Computed values

Crystal & System & Method & Remark & Result \\
\hline
H-adatom-covered HfSi(210) (Si-terminated, axes b < c < a) & lateral cell area: 1.07 nm² & r2SCAN+rVV10//rev-vdW-DF2 & not checked against measurements & average formation energy per adsorbate with respect to H₂ gas, 0.9 adsorbates/nm² -0.27 eV; average formation energy per adsorbate with respect to H₂ gas, 3.7 adsorbates/nm² -0.26 eV; average formation energy per adsorbate with respect to H₂ gas, 5.6 adsorbates/nm² -0.26 eV; average formation energy per adsorbate with respect to H₂ gas, 7.5 adsorbates/nm² -0.24 eV; average formation energy per adsorbate with respect to H₂ gas, 13.1 adsorbates/nm² -0.20 eV; average formation energy per adsorbate with respect to H₂ gas, 15.0 adsorbates/nm² -0.19 eV \\
otherwise H-covered Si(110) & reaction SnCl2(g) → SnCl2* (addition to dangling bonds; the Sn atom bridges the two sites) at two bonded surface atoms (bare Si and bare Si), 1.25 nm² cell & transition-state theory on HSE06-D3(BJ)//r2SCAN+rVV10 with a CCSD(T) cluster correction & r2SCAN+rVV10 missed its lab check on barriers; a barrierless path may exist; a lower path may exist & log10 of the rate in s⁻¹ per unoccupied site for gas-phase reactant at 1 Torr crossing the barrier at 800 °C 4.3; log10 of the rate in s⁻¹ per unoccupied site for gas-phase reactant at 1 Torr crossing the barrier at 1000 °C 3.9; log k (base 10, s⁻¹) referenced to the adsorbed state, T = 400 °C 10.8; log k (base 10, s⁻¹) referenced to the adsorbed state, T = 600 °C 11.2; log k (base 10, s⁻¹) referenced to the adsorbed state, T = 800 °C 11.4; log k (base 10, s⁻¹) referenced to the adsorbed state, T = 1000 °C 11.6 \\
[Ru(OH)₂(H₂O)₄]+ in water & octahedral structure, 2S + 1 = 2 & ωB97M-V/SMD//B3LYP-D4 with 12 explicit outer waters & - & average net IAO charge on all outer waters combined 0.27 e \\
amorphous MoO3 with 4.1 OH per nm² (a model of molybdenum's native oxide) & reaction MoF6 → MoF5* + F* (with one of the surface's OH pulled off it and onto the Mo, so that the unit has no bond to the surface), 1.46 nm² cell, gas at 10 Pa & transition-state theory on HSE06-D3(BJ)//r2SCAN+rVV10 & r2SCAN+rVV10 missed its lab check on sticking probabilities; from a constrained structure, not a true saddle; one patch of a glass that a learned potential made; with estimated vibrations & E_a(from adsorbed state, 250 °C) in the Arrhenius rate law 0.31 eV; log10 of the rate constant from the adsorbed state in s⁻¹ at 250 °C 11.0; log10 of the forward turnover frequency in s⁻¹ at 250 °C, neglecting the reverse reaction -2.9 \\
gas-phase reaction Nb(iPr)F4 → NbF4 + iPr & - & a collision-limit estimate on CCSD(T)//PBE0-D3(BJ) & not checked against measurements & log10 of the upper limit to the high-pressure-limit rate constant (s⁻¹) at 200 °C -4.5; log10 of the upper limit to the high-pressure-limit rate constant (s⁻¹) at 300 °C -0.3; log10 of the upper limit to the high-pressure-limit rate constant (s⁻¹) at 400 °C 2.6 \\
amorphous In-Zn oxide (In:Zn = 1:3) & In atom (bonded to 5 O; 3.69 Å from the defect) (the higher in coupling of 2 such) at an O vacancy holding one H (charge -1; as H on metal; the missing O was bonded to 1 In and 3 Zn; nearest metals Zn at 1.5 Å, Zn at 1.7 Å, Zn at 1.8 Å, Zn at 2.6 Å and Zn at 2.9 Å) & r²SCAN & such values missed their lab check, which had only other elements; a learned potential made the glass; metals trap two of the electrons, and in HSE06 such forms are almost never as stable as charge +1 & QCC C_Q for In-115 276 MHz; EFG asymmetry parameter η 0.47 \\
wurtzite AlN with 8.33% Y on the cation sublattice & (0001) thin film under -1% biaxial strain, one quasirandom Al₄₄Y₄N₄₈ supercell, monodomain state & r²SCAN & the same calculation in r2SCAN+rVV10 missed its lab check & substrate-clamped piezoelectric constant d33,f in the out-of-plane direction 4.20 pm/V \\
4H-silicon carbide & P_C–Hᵢ, 4H polytype, charge +1, spin 1/2, on the hexagonal site of C, about Cs symmetry, nucleus: C with 4 Si at 1.85 to 1.89 Å, 3.69 Å from the atom with the most spin & DD-PBE0 on HSE06 geometries & this charge is never the stable one & A_iso(¹³C) 28.2 MHz; dipolar part of the ¹³C hyperfine interaction, (A∥ − A_iso)/2 3.17 MHz; spin-up minus spin-down electron count in the atom's Voronoi cell 0.032 electrons \\
amorphous Ta₂O₅ surface with an OH density of 4.7 nm⁻² & reaction O-H* + MoO2Br2 → O-MoO2Br* + HBr, slab cell with a surface area of 1.27 nm² & rev-vdW-DF2//r2SCAN+rVV10 & r2SCAN+rVV10 missed its lab check on barriers; a lower path may exist; includes a surface proton's move; one patch of a glass that a learned potential made; the slab has a lower form & activation barrier relative to the adsorbed state 0.59 eV \\
Si5H12 adsorbed on α-cristobalite SiO2(101) with 4.9 single silanols per nm² & coverage 0.61 per nm², intact & ωB97M-V//r2SCAN+rVV10 & the same calculation in r2SCAN+rVV10 missed its lab check & E_slab+ads − E_slab − E_ads,free -0.63 eV \\
the 180° domain wall on (21-30) in wurtzite ZnS & an IDB* with a kink every 2½ cells, whose step moves those kinks, at +2% biaxial strain across the polar axis & LDA on r2SCAN+rVV10 geometries & not checked against measurements & wall energy 172.5 mJ/m²; Peierls energy barrier for one-step translation of the whole domain wall 85.6 mJ/m² \\
H-passivated Si(001)-2×1, except at the reaction site, with a single P atom in the closest non-bonded top-layer site of the same type & reaction SiHCl3(g) → SiHCl2* + Cl* (dissociative adsorption) at the two atoms of one dimer (bare Si and bare Si), no P–H bond, A = 2.36 nm² & r2SCAN+rVV10 & - & TS distance between the two Si atoms that become bonded 3.08 Å; transition-state interatomic distance of the Cl–Si bond made in the reaction 2.40 Å; R(Si-Cl) in the transition-state geometry, bond broken 2.17 Å; lower bound on the imaginary vibrational wavenumber of the transition state 101 cm^-1 \\
gas-phase ligand exchange Ir(acac)(CO)2 + SiH(CH3)3 → IrH(CO)2 + Si(CH3)3(OC(CH3)(CHC(CH3)(O))) & acac: acetylacetonate & transition-state theory with Eckart tunneling on ωB97M-V//ωB97X-D3(BJ) & not checked against measurements & base-10 logarithm of the limiting high-pressure rate constant k_∞ in cm³ molecule⁻¹ s⁻¹ at 100 °C -29.1; base-10 logarithm of the limiting high-pressure rate constant k_∞ in cm³ molecule⁻¹ s⁻¹ at 200 °C -26.2; base-10 logarithm of the limiting high-pressure rate constant k_∞ in cm³ molecule⁻¹ s⁻¹ at 300 °C -24.3; base-10 logarithm of the limiting high-pressure rate constant k_∞ in cm³ molecule⁻¹ s⁻¹ at 400 °C -23.0 \\
gaseous HfCl3(NH2)⁻ & doublet, anion of: amidotrichlorohafnium & ωB97X-D3(BJ) & - & maximum bond angle θ(Cl-Hf-N) 147 degrees \\
gaseous phenol & C atom (bonded to O and 2 C), molecule in vacuo & r2SCAN+rVV10 & - & r(C-O) 1.36 Å; bonded C–C distance 1.39 Å \\
β-Si₃N₄(0001) slab carrying 6.0 NH₂ and 6.0 NH per square nanometer & recoil ejection of NH2 from the surface, recoil: 5.573 eV to whole NH₂, direction: outward normal, surface attachment: 1 N-Si bond, depth of group's N below highest atom: 0.86 Å, cell: 1.50 nm², temperature: 0 K, one trajectory & r2SCAN molecular dynamics & - & increase in potential energy at t = 6.61 fs 1.32 eV; increase in potential energy at t = 14.99 fs 2.90 eV; increase in potential energy at t = 26.63 fs 4.08 eV; increase in potential energy at t = 44.63 fs 4.73 eV; increase in potential energy at t = 67.13 fs 4.75 eV; increase in potential energy at t = 95.63 fs 4.89 eV \\